When F at a vacancy of Ni near Ni on Al's site in Ni<sub>2</sub>Al<sub>3</sub> (P-3m1) (replacing a single Al atom at Wyckoff position 2d) is calculated with DFT-PBEsol (remark: not checked against measurements), the formation energy relative to that of off-center F on Al's site, at the 2d Al site is -0.52 eV.